DFT results

ordered In₀.₄Al₀.₆As (I4̄m2) (at 1 GPa) was studied in GGA-PBEsol, where its calculated smallest direct gap equals 0.930 eV. ordered Mg₀.₄Cd₀.₆S₀.₆Se₀.₄ (R3m) (+3% biaxial strain in the (0001) plane, other dimensions held) was studied in r2SCAN+rVV10, where its calculated smallest direct gap equals 1.374 eV. Within GGA-PBEsol, chalcopyrite SnBeAs₂ (I4̄2d) is found to have a calculated smallest direct gap of 0.801 eV. Within r²SCAN, Al2B3N4As (Imm2) (on the lattice of Al2B3N4P) is found to have a calculated smallest direct gap of 0.643 eV.